When magnesium incorporated on the boron sublattice adjacent to oxygen incorporated on the nitrogen sublattice in h-BN (at the measured lattice, charge +1, spin 1/2, about Cs symmetry, nucleus: B with 3 N at 1.44 to 1.45 Å, 3.76 Å from the atom with the most spin, mean of 2 alike) is calculated with PBEsol on HSE06 geometries, the a_iso(¹¹B) is 3.72 MHz, the dipolar hyperfine coupling T of ¹¹B (A∥ = a_iso + 2T) is 0.86 MHz, the e²qQ/h for ¹¹B is 3.45 MHz and the net spin within the atom's Voronoi cell is 0.004 electrons.
We ran r2SCAN on r2SCAN+rVV10 geometries on a surface Al atom (bonded to 3 N, and to Br of the adsorbate; 1.8 Å below the adsorbate-free surface's top heavy atom) beside intact adsorbed HBr on AlN(0001) surface with three F atoms per four surface Al atoms (1.00 nm⁻² coverage) (remark: the slab has an unscreened polarization field; at best metastable, as a reacted form is lower; a bond of the surface opens) and found that its ground-state partial charge on Al from Bader analysis is 2.38 e and its final-state partial charge on Al from Bader analysis, including the charge of the core hole is 2.54 e.
When an ordered monolayer of the alcohol C4H10O (R-OH → RO* + H*, R = butyl, H* on a surface anion) on clean β-Ga₂O₃ (010) surface (molecular coverage 2.91 nm⁻², 2 per periodic cell) is calculated with optB88-vdW on rev-vdW-DF2 geometries (remark: this kind of calculation missed its lab check; such changes were mostly too negative), the coating-induced vacuum level shift without band bending is -1.43 eV.
We ran harmonic transition-state theory on RPBE//rev-vdW-DF2 on the reaction Al(CH3)2Cl2* + RuCl3* → Ru(CH3)Cl3* + Al(CH3)Cl2* on Al/Ru-terminated RuAl(110) (remark: close to its periodic image, so may depend on the cell's size; only an estimate, as no saddle converged) and found that its log₁₀(k_−1/s⁻¹), reverse step, per site with θ = 1 for each reacting adsorbate, T = 300 °C is 1.0.
We ran LAK on r2SCAN geometries on an O atom (bonded to 1 In and 3 Zn; 3.62 Å from the defect) at an O vacancy holding one H (charge -1; as H on metal; the missing O was bonded to 3 In and 1 Zn; nearest metals Zn at 1.8 Å, In at 1.9 Å, Zn at 2.0 Å, In at 2.8 Å and In at 3.7 Å) in amorphous In-Zn-O with In:Zn = 1:3 (remark: such values missed their lab check; a learned potential made the glass; it may ionize in a larger cell; metals trap two of the electrons, and in HSE06 such forms are almost never as stable as charge +1; includes a lasting rearrangement of the glass) and found that its nuclear quadrupole coupling constant C_Q of ¹⁷O is 1.79 MHz.
When one impact of a neutral 25 eV Kr atom on initially bare Si(100), with buckled dimers (p(2×2)), after adding 10.2 Cl per nm² (incident along the normal, on a line that passes 1.55 Å from Cl 0.7 Å below the top and 1.81 Å from Cl 1.9 Å below the top, slab at 0 K) is calculated with r2SCAN+rVV10 on r2SCAN geometries (remark: not checked against measurements; one trajectory, not a mean), the E(relaxed slab) + E(departed species at rest) − E(initial slab) − E(free projectile) is 3.01 eV.
We ran r2SCAN with semicore states on a Ga atom (bonded to 4 O at 1.81 to 1.88 Å) in amorphous Ga-Zn-O with Ga:Zn = 2:1 (pristine structure from quench run 4) (remark: such values missed their lab check; a learned potential made the glass) and found that its ⁷¹Ga quadrupolar coupling constant C_Q is -19.0 MHz.
When SiGe (F-43m) with Cd on 6.25% of the Ge sites (1.5×10²¹ cm⁻³) (ordered alloy, periodic array of neutral dopants, at the undoped r2SCAN lattice, no spin-orbit coupling) is calculated with r²SCAN (remark: not checked against measurements), the ΔE_VBM (doped minus undoped, host cores aligned) is 0.503 eV, the unfolded weight at the valence band edge Ev is 73 %, the fraction of the valence band edge state on cadmium is 12 %, the ΔEC on doping (host-core aligned) is 0.172 eV, the spectral weight PKm(k) of the conduction band edge state is 95 % and the Cd contribution to the conduction band minimum is 2.7 %.
When an O atom (bonded to 3 In and 1 Ga at 1.84 to 2.36 Å) in In-Ga-Zn oxide (amorphous, 10:1:1 metal atomic ratio) (pristine structure from quench run 7) is calculated with LAK on r2SCAN geometries (remark: such values missed their lab check; a learned potential made the glass), the nuclear quadrupole coupling constant C_Q of ¹⁷O is -2.11 MHz.
We ran r2SCAN+rVV10 on one N2 molecule in silicon-rich amorphous SiN:H network in which H makes up 13% of the atoms (Si₅₂N₅₆H₁₆ cell) (most favorable site in one cell, center to nearest glass atom 2.54 Å before insertion, shortest contact after insertion 2.44 Å for N–H) (remark: not checked against measurements; the glass is a bond-switching model; for the intact gas, which may also react with the glass) and found that its solution energy E_sol (gas-phase reference, negative = bound) is -0.21 eV and its solution-energy zero-point correction ΔE_ZPE is 0.04 eV.
We ran B3LYP-D4/C-PCM on the second transition state in the aqueous cleavage of the Si-Sb bond of Si(OH)3-SbH2 (a cluster model of antimony-doped silicon) by HF2⁻ (3 further explicit waters, etchant at 1 mol/L, associative path; at this point: Si-Sb breaks) and found that its Si-Sb bond distance (bond to the leaving group) is 3.137 Å and its magnitude of the imaginary vibrational frequency is 82 cm^-1.
When a single Ni adatom at a close-packed step of V(110) is calculated with r2SCAN+rVV10 (remark: this method missed its lab check on barriers; the adatom is metastable, as it's lower once it enters or rearranges the surface), the energy barrier for adatom hops across the upper terrace is 0.338 eV, the migration barrier along the step bottom, by hopping is 0.360 eV, the energy barrier for an adatom at the upper step edge to hop down to the lower terrace is 1.358 eV, the ES barrier for descent by hopping, E_saddle(step) − E_saddle(terrace) is 1.244 eV, the interlayer diffusion barrier by the exchange (push-out) mechanism, from the upper step edge is 0.305 eV and the Ehrlich–Schwöbel barrier via atomic exchange (saddle-point energy at the step minus that on the terrace) is 0.191 eV.